{"formula": "reaction MoCp2Cl2* + H* → MoCp2Cl* + HCl* on Mo(110) precovered with 11.4 H per nm²", "case": "cell cross-section 1.75 nm^2", "xc": "optB88-vdW//rev-vdW-DF2", "remark": "the same calculation in rev-vdW-DF2 missed its lab check on clean surfaces' barriers; an adsorbed state may be short-lived; a lower path, on which other bonds change too, may exist; only an estimate, as no saddle converged", "activation energy relative to the separately adsorbed reactants [eV]": 3.18}
{"formula": "hydroxylated monoclinic HfO₂(1̄11) slab carrying 2.3 bridging and 2.3 terminal OH groups per square nanometer", "case": "band of the skeletal bend at Mo bonded to five F and two O (mixed with the skeletal bend at Hf bonded to F and six O; the lower in wavenumber of 2 such; one mode per cell) at the reacting site after the step O-H* + MoF6 → O-MoF5* + HF, supercell cross-section 1.3 nm²", "xc": "PBEsol", "remark": "not checked against measurements; other bonds also changed, which the equation doesn't show; the product may have lower forms; less sure, as it couples to atoms that were held", "IR intensity per cell from the dynamic dipole normal to the surface [km/mol]": 1.5}
{"formula": "BN", "sg": "F4̄3m", "case": "point defect N_B, total spin moment of 0 μB in the 0 charge state and 1 μB in the -1 charge state", "xc": "DD-r²SCAN", "configuration-coordinate difference ΔQ between the q = 0 and q = -1 equilibrium geometries [amu^½ Å]": 1.88, "max. atomic displacement, 0/-1 [Å]": 0.32}
{"formula": "amorphous Ga-Zn oxide (Ga:Zn = 1:1)", "case": "O atom (bonded to 2 Ga and 1 Zn; 3.10 Å from the defect) at an O vacancy (charge +2; the missing O was bonded to 2 Ga and 2 Zn; nearest metals Ga at 1.8 Å, Ga at 2.0 Å, Zn at 2.1 Å, Zn at 2.6 Å and Zn at 3.4 Å)", "xc": "HSE06 on r²SCAN geometries", "remark": "such values missed their lab check; a learned potential made the glass", "¹⁷O quadrupole coupling C_Q (eQV_zz/h) [MHz]": 4.87}
{"formula": "bare (010) face of beta-Ga₂O₃", "case": "surface O atom (bonded to H and 2 Ga; 0.1 Å below the adsorbate-free surface's top heavy atom) beside reacted HCOOH (split into CHO2 (on Ga) and H (on O)), adsorbed at an areal density of 0.73/nm²", "xc": "r²SCAN ΔSCF on r²SCAN+rVV10 geometries", "remark": "its lab check passed, but had no case like this; the surface is metastable, as it has a lower form; other products may be lower", "O 1s BE (vs. E_vac of the adsorbate-free surface, one-point calibration to experiment) [eV]": 538.63, "O 1s relative binding energy (substrate line set to zero) [eV]": 2.29, "initial-state term of ΔE_B(O 1s) relative to the substrate line [eV]": 1.35, "ΔBE_final(O 1s) vs. substrate peak [eV]": 0.94}
{"formula": "Ta", "sg": "Im-3m", "case": "interstitial N, most stable site, N next to 6 Ta, N taken from NH3 with release of H2", "xc": "r2SCAN", "remark": "this method missed its lab check on heats of solution", "heat of solution without zero-point correction [eV]": -1.95, "zero-point-corrected energy of solution ΔE_sol [eV]": -2.36}
{"formula": "HfZrO4", "sg": "Pc", "case": "La on Hf's site next to Si on Hf's site, polar orthorhombic phase, Hf and Zr in alternate (001) planes, charge 0, spin 1/2, about C1 symmetry, nucleus: Si with 4 O at 1.66 to 1.69 Å, part of the defect, 3.0 Å from the atom with the most spin", "xc": "HSE06", "remark": "a lower, rearranged state exists; the isotropic part lacks core polarization", "A_iso(²⁹Si) [MHz]": 12.3, "²⁹Si anisotropic hyperfine parameter b (with A∥ = a + 2b) [MHz]": -0.42}
{"formula": "Ge(111) with one F bonded to every outermost Ge atom", "case": "etch step Br2(g) → Br (on a further Ge) + Br (on a further Ge), with the surface's Ge-Ge and Ge-Ge parted, and Ge-F formed, and Ge-F parted (the first reaction of Br2 near the Ge-Ge back bond of (*Ge)GeF3; once the site has reacted with 2 F2), 1.25 nm^2 surface supercell", "xc": "HSE06-D3(BJ)//r²SCAN+rVV10", "remark": "not checked against measurements; an adsorbed atom starts beneath the surface", "adsorption energy before reaction (negative if bound) [eV]": -0.27, "ΔE from the separated reactants to the product [eV]": -0.34}
{"formula": "OsAl", "sg": "Pm-3m", "case": "free-standing 1.12 nm thick (111) film, 13 atomic layers, both faces Al-terminated", "xc": "RPBE on rescaled r²SCAN geometries", "remark": "not checked against measurements", "per-atom excess energy E_exc vs. bulk (0 K, extra atoms vs. Al metal) [eV atom⁻¹]": 0.287, "nominal-area surface energy γ (0 K, excess atoms at the chemical potential of bulk Al metal) [J m⁻²]": 1.87}
{"formula": "six-coordinate site of α-AlF₃(011̄2)", "case": "reaction Al(acnac)2* + F* + Hacnac(g) → Al(acnac)3* + HF(g) (acnac = 4-iminopent-2-en-2-olate) at a top Al atom (originally bonded to 6 F), 1.92 nm^2 surface supercell", "xc": "rev-vdW-DF2//r²SCAN+rVV10", "remark": "not checked against measurements; a state may be metastable; crowded by its periodic images", "reaction energy of the ligand's uptake [eV]": 1.96}
{"formula": "amorphous 1:2:1 indium-gallium-zinc oxide", "case": "In atom (with a share of the trapped electrons; neighbours O at 2.07, 2.14 and 2.18 Å; nearest metal In at 2.84 Å; 3.03 Å from the defect) at interstitial H (charge -1; as a hydroxyl; nearest metals Ga at 2.3 Å, Ga at 2.3 Å, Zn at 2.8 Å, Zn at 3.0 Å and In at 3.0 Å)", "xc": "LAK ΔSCF on r²SCAN geometries", "remark": "not checked against measurements; a learned potential made the glass; metals trap two of the electrons, and in HSE06 such forms are almost never as stable as charge +1; includes a lasting rearrangement of the glass; without the cell's charged background, about 0.2 eV higher per unit of positive charge", "In 3d chemical shift in binding energy, referenced to the average of all In sites in the defect-free film [eV]": -0.59}
{"formula": "near-interface Si dangling bond with three Si back-bonds at HfO₂/Si(001)", "case": "0.7 Å into the Si from interface 2, the lower (001) face of Si against HfO2, total charge 0, reaction: Si-H → bare Si + H on a nearby anion", "xc": "HSE06", "remark": "one path at one site in one model; the atom ends bonded to another, not bare; this method missed its lab check", "energy of the transition state relative to the final state [eV]": 0.98, "reaction energy [eV]": 0.27}
{"formula": "single Re atom on freestanding monolayer 1H-MoTe₂ with an O_Te substitutional defect in the upper face", "xc": "RPBE on r²SCAN+rVV10 geometries", "remark": "not checked against measurements; leaving the opening costs more", "permeation barrier through the sheet from the upper side, relative to the adsorption site where the atom lands [eV]": 1.01, "crossing barrier from the lower face to the upper face, with the landed adatom as initial state [eV]": 0.17}
{"formula": "α-Al₂O₃ (0001) (hydroxylated, bridging OH: 15.3 nm⁻²)", "case": "C atom (in a molecule with no bond to the surface; bonded to 2 H, N and C; one of 8 alike) of intact adsorbed Hf(NEt2)4, adsorbed at an areal density of 0.73/nm²", "xc": "r²SCAN+rVV10", "C–H bond length [Å]": 1.10, "C–N bond length [Å]": 1.46, "C-C bond distance [Å]": 1.53, "height relative to the topmost heavy atom of the surface before adsorption [Å]": 3.1}
{"formula": "β-Si3N4(0001) with 6.0 NH2 and 6.0 NH per nm²", "case": "reaction N-SiH(NMe2)2* + N → N-Si(NMe2)2* + NH (hydrogen abstraction by a radical; following N-H* + SiH(NMe2)3 → N-SiH(NMe2)2* + HNMe2; the grafted Si is bonded to one NH of the surface), 1.50 nm² cell", "xc": "transition-state theory on r²SCAN+rVV10", "remark": "not checked against measurements; the products lie above the transition state", "log10 reaction rate (s⁻¹ per free site, from the gas, 1 Torr, 100 °C)": 1.8, "log10 reaction rate (s⁻¹ per free site, from the gas, 1 Torr, 200 °C)": 2.5, "log10 reaction rate (s⁻¹ per free site, from the gas, 1 Torr, 300 °C)": 3.0, "log10 reaction rate (s⁻¹ per free site, from the gas, 1 Torr, 400 °C)": 3.3, "log10 of the rate constant (s⁻¹) for reaction from the adsorbed state at 100 °C": 7.8}
{"formula": "amorphous 2:1:2 indium-gallium-zinc oxide", "case": "O atom (of those within 4 Å) whose 1s level changes most at interstitial H (charge -1)", "xc": "r²SCAN ΔSCF", "remark": "not checked against measurements; a learned potential made the glass; without the cell's charged background, about 0.2 eV higher per unit of positive charge; some sites aren't minima in HSE06; some sites include a lasting rearrangement of the glass; most sites probably have a lower form", "O 1s core-level shift (CLS) averaged over 28 sites and referenced to the mean O binding energy in the defect-free film [eV]": -0.40, "shift in O 1s core-electron binding energy (ΔCEBE) from the O average of the film without defects, minimum of 28 sites [eV]": -0.84, "XPS binding-energy shift of O 1s from the oxygen average in the defect-free film (highest value among 28 sites) [eV]": 0.86, "ΔBE(O 1s) vs. the defect-free film's O mean, avg. of the 3 sites bonded to 2 In + 2 Zn [eV]": -0.42, "O 1s core-level shift (CLS) averaged over the 4 sites with 3 In as bonded neighbours and referenced to the mean O binding energy in the defect-free film [eV]": -0.70, "ΔE_B(O 1s) relative to the O average in the defect-free film (mean of the 5 sites coordinated to 1 In, 1 Ga and 1 Zn) [eV]": -0.76}
{"formula": "Ru", "sg": "P6₃/mmc", "case": "Ir diffusion by exchange with a vacancy, substituting for Ru, as a complex with a vacant Ru site", "xc": "RPBE on r²SCAN geometries", "remark": "the same calculation in r2SCAN missed its lab check on differences between solutes", "intrinsic diffusion activation energy (equilibrium vacancies) [eV]": 4.91, "activation energy of diffusion at a fixed vacancy concentration [eV]": 2.26}
{"formula": "a shorted capacitor of wurtzite Al0.67Sc0.33N (0001) between Ti-ended TiN(111) electrodes", "case": "8 cation planes thick, ordered alloy with zigzag chains of the rarer cation, rock-salt TiN strained to fit the film, abrupt single-domain model, with Ru in place of the metal of the electrode's first plane at its top interface, polarized away from the top interface, at the interface that the polarization points toward", "xc": "r²SCAN+rVV10", "remark": "not checked against measurements; the electrode is strained by up to 5.6%; an electrode reconstructed", "interfacial separation (outermost film cations to first electrode plane) [Å]": 2.57, "rumpling of the electrode's first atomic plane [Å]": 0.27, "total Bader charge in the interface-side half of the electrode slab [e/nm²]": 0.25, "average Bader charge per N atom in the film's outermost N layer [e]": -2.23, "largest outward offset of the film's N from its terminal cation layer [Å]": -0.47}
{"formula": "BAs", "sg": "F-43m", "case": "under a constant hydrostatic pressure of 8 GPa, in tension along [111], other stresses relaxed, stress and strain counted from the hydrostatic state", "xc": "RPBE", "true stress at 15% elongation [GPa]": 33.5, "true stress at 16.6% elongation [GPa]": 33.8, "true stress at 17.5% elongation [GPa]": 33.8, "true stress at 18.8% elongation [GPa]": 33.0, "true stress at 20% elongation [GPa]": 31.3}
{"formula": "non-crystalline Ga-Zn oxide of metal composition Ga:Zn = 5:1", "case": "O atom (bonded to 3 Ga; 2.82 Å from the defect) at an O vacancy holding one H (charge +1; as H on metal; the missing O was bonded to 3 Ga; nearest metals Ga at 1.7 Å, Ga at 1.8 Å, Ga at 2.6 Å, Ga at 3.3 Å and Ga at 3.4 Å)", "xc": "HSE06 on r²SCAN geometries", "remark": "such values missed their lab check; a learned potential made the glass; includes a lasting rearrangement of the glass", "¹⁷O quadrupole coupling C_Q (eQV_zz/h) [MHz]": 6.61}
{"formula": "the gas-phase ligand exchange CrO2Cl2 + SiH2I2 → CrO2ClI + SiH2ClI", "xc": "CCSD(T)//ωB97X-D3(BJ)", "remark": "not checked against measurements", "ΔH_r(T = 298 K) [kJ mol⁻¹]": -25.9}
{"formula": "RhAl", "sg": "Pm3̄m", "case": "Pd diffusion by exchange with a vacancy, substituting for Al, as a complex with a vacant Al site", "xc": "optB86b-vdW on r²SCAN geometries", "remark": "the same calculation in r2SCAN missed its lab check; may not be converged with the cell's size; an upper bound", "activation energy of diffusion at a fixed vacancy concentration [eV]": 3.04}
{"formula": "TaI₂* dissociation into TaI* and I* on Al-terminated Al₃Ta(110) with 9.3 preadsorbed C atoms per nm²", "case": "cell cross-section 1.4 nm^2", "xc": "rev-vdW-DF2", "remark": "this method puts whole depositions too far uphill; the surface itself rearranges; the layer rearranges into a lower form than its reference; a pose with a barely broken bond is lower; an adsorbed state may be short-lived; the layer has a lower arrangement that the search missed; the search may have missed a lower arrangement of the layer; may include a further rebuilding of the surface", "reaction energy at infinite separation of the adsorbed species [eV]": -0.60}
{"formula": "Si–Sn bond cleavage in SiH₂(OH)-SnH₃ (a cluster model of SiGeSn) by F⁻ in aqueous solution", "case": "plus 3 explicit H2O, etchant conc. 1 M, proceeding associatively", "xc": "ωB97M-V/SMD//B3LYP-D4", "remark": "this method missed its lab check", "electronic energy of the reactant complex relative to the isolated reactants [kJ mol⁻¹]": -48.3, "first-intermediate (adduct) electronic energy relative to the free reactants [kJ mol⁻¹]": -44.1, "INT2 electronic energy relative to infinitely separated reactants (bond broken, new substituent on the central atom) [kJ mol⁻¹]": -85.1, "relative electronic energy of TS3 (H transfer, separated reactants set to zero) [kJ mol⁻¹]": -30.6, "E_el(product complex) − E_el(separated reactants) [kJ mol⁻¹]": -106.2}
{"formula": "CCOH* dissociation to CCO* + H* on the RuAl(110) surface exposing both Al and Ru", "xc": "optB88-vdW//rev-vdW-DF2", "remark": "the same calculation in rev-vdW-DF2 missed its lab check", "activation energy from the adsorbed reactant [eV]": 0.89}
{"formula": "zinc-blende GaAs", "sg": "F-43m", "case": "B on Ga's site next to O on As's site, charge +1, Cs symmetry, local vibrational mode: the 3rd highest of 4", "xc": "r2SCAN", "remark": "the structure may be metastable in r2SCAN", "harmonic wavenumber [cm-1]": 453, "harmonic vibrational frequency (64-site supercell, single k-point) [cm-1]": 457, "harmonic vibrational frequency with ¹⁸O substituted for ¹⁶O at the defect O atom [cm-1]": 440, "harmonic LVM frequency for ¹⁰B instead of ¹¹B at the defect B site [cm-1]": 463}
{"formula": "amorphous 1:3:6 indium-gallium-zinc oxide", "case": "Ga atom (bonded to 5 O at 1.82 to 2.07 Å), undefected host, quenched structure no. 6", "xc": "HSE06 on r²SCAN geometries", "remark": "such values missed their lab check; a learned potential made the glass", "quadrupole interaction constant C_Q of the ⁷¹Ga nucleus [MHz]": -23.3}
{"formula": "inward diffusion of H at the Co/Si-terminated CoSi2(110) surface", "case": "the most weakly bound atom of an adsorbed layer of 9.9 H atoms/nm² (8 per cell), with the others left on the surface, from its most stable site up to 2.15 Å deep to that 2.15 to 4.3 Å deep, no tunneling", "xc": "r²SCAN+rVV10 + harmonic transition-state theory on rescaled rev-vdW-DF2 geometries and vibrations", "remark": "not checked against measurements", "decadic logarithm of the 200 °C rate coefficient in s⁻¹": 10.6, "decadic logarithm of the 300 °C rate coefficient in s⁻¹": 11.1, "decadic logarithm of the 400 °C rate coefficient in s⁻¹": 11.4}
{"formula": "amorphous phase of Zr₂Al₂O₇", "case": "one triplet O2 molecule, deepest energy well in a single cell, centered 0.97 Å from the closest atom of the undisturbed matrix, with a closest contact of 2.00 Å between O and Al", "xc": "PBE0-D3(BJ) on r²SCAN+rVV10 geometries", "remark": "not checked against measurements; a learned potential made the glass; bonds of the glass change; the search can miss sites where the gas takes an electron or reacts", "incorporation energy relative to the isolated gas species (negative if bound) [eV]": 1.80}
{"formula": "third transition structure on the aqueous F⁻ pathway for Al-N bond breaking in Al(NH₂)₂(NH₃)-NHAl(NH₂)₂(NH₃) as a cluster model of AlN", "case": "3 further explicit waters, etchant at 1 mol/L, a path on which the metal first binds the new group; at this point: Al-N breaks", "xc": "B3LYP-D4/C-PCM", "r(Al–N_leaving) [Å]": 3.110, "magnitude of the imaginary vibrational frequency [cm-1]": 84}
{"formula": "diffusion of the Ni vacancy along the coincidence interface of Pnma NiSi(010) with Ta-terminated WC-type TaN(0001)", "case": "matched at 5:19 surface cells, rotated by 7.4°, TaN strained by 3.5% and -3%", "xc": "PBEsol", "remark": "the same calculation in r2SCAN missed its lab check; an idealized interface", "defect segregation energy with respect to bulk NiSi (negative = bound) [eV]": -1.03}
{"formula": "atomic Cl coadsorbed with a pre-existing Br adlayer (6.5 atoms nm⁻²) on Si-terminated NbSi₂(101̄2)", "case": "cell cross-section 1.53 nm^2", "xc": "rev-vdW-DF2", "remark": "the surface itself rearranges", "sum of net atomic Bader charges over the adsorbate [e]": -0.72, "adsorption-induced work function change [eV]": 0.16, "harmonic ν_max of the adsorbate [cm-1]": 297}